According to GGA-PBE, the (10$\bar{1}$0) face of PaB$_2$ (P6/mmm) has a workfunction of 2.72 eV. At the r²SCAN level, the (110) face of BaPbP (P4/nmm) shows a workfunction of 3.38 eV. At the r²SCAN level, the (211) face of PtCu (Pm$\bar{3}$m) shows a workfunction of 5.25 eV. According to r²SCAN, the (102) surface of famatinite Cu3SbS4 (I-42m) has a workfunction of 5.38 eV. At the r²SCAN level, the (0001) face of Ba$_2$Sc$_2$Cu$_{13}$ (P$\bar{3}$m1) shows a workfunction of 2.11 eV. At the r²SCAN level, the (001) face of Ba$_2$IrGa (Pmmn) shows a workfunction of 1.86 eV. In the lab, NiSi2 (Fm-3m) shows a work function of 5.03 eV. At the r²SCAN level, the (110) face of NiSi$_2$ (Pnnm) (no spin) shows a workfunction of 4.71 eV. At the r²SCAN level, the (101) face of Y$_2$BiO$_2$ (I4/mmm) shows a workfunction of 3.94 eV. At the r²SCAN level, the (100) face of SrIr$_2$Al$_4$ (I4/mcm) shows a workfunction of 2.69 eV. At the r²SCAN level, the (100) surface of NaCaPd2P2 (Pmc21) shows a workfunction of 1.58 eV. According to r2SCAN+rVV10, the (211) surface of La2IrAu (Fm-3m) has a workfunction of 2.95 eV. At the GGA-PBE level, the (001) face of CaAu (Pnma) shows a workfunction of 2.90 eV.